Q: What does r2SCAN+U shifted to the HSE06 gap give for Co6Zn4MgO16 (Cm)?
A: The refractive index (589 nm, nearly ⊥ ab plane) is 2.80, the principal refractive index at 589 nm (3° from a) is 3.25 and the index of refraction along b at a wavelength of 589 nm is 3.25.

In the lab, AsI3 (R-3) shows a band gap of 2.31 eV (90 K, indirect, optical absorption).
Q: What does HSE06 give for AsI3 (R-3)?
A: The calculated E_gap is 2.8 eV.

Task: estimate the HSE06 result for FeMn3Te6 (R3).
Answer: calculated E_gap 0.0 eV

Task: estimate the r2SCAN+U result for WTl4F7 (C2/m).
Answer: nearest-neighbour W–F distance 2.06 angstrom and nearest-neighbour Tl–F distance 2.38 angstrom

Q: What does r2SCAN+rVV10 give for PdCeNaSe3 (P21/m)?
A: The imaginary part of the interband dielectric function at 3 eV is 5.0 and the imaginary part of the interband dielectric function at 5 eV is 4.5.

Q: What does r2SCAN give for ZnAuPdNb (P4mm) (remark: metallic, and in good metals electrons carry most of the heat)?
A: The ratio of bulk modulus to shear modulus is 2.81, the vl is 4.54 km/s, the S-wave velocity VS is 2.23 km/s, the Debye sound velocity vD is 2.51 km/s, the characteristic Debye temperature Θ is 298 K and the minimum phonon thermal conductivity is 0.80 W m-1 K-1.

Task: estimate the r2SCAN+U result for MoTi2Ba3O9 (C2/m).
Answer: hole effective mass at 5° from [10−1] 1.2 mₑ, hole effective mass at 14° from [101] 6.7 mₑ and mh* (∥ b) 8.5 mₑ

Q: What does r2SCAN+rVV10 shifted to the HSE06 gap give for C5H8N10 (P21)?
A: The principal refractive index at 589 nm (24° from a) is 1.48, the index of refraction along b at a wavelength of 589 nm is 1.85 and the RI at 589 nm (37° from the c axis) is 1.90.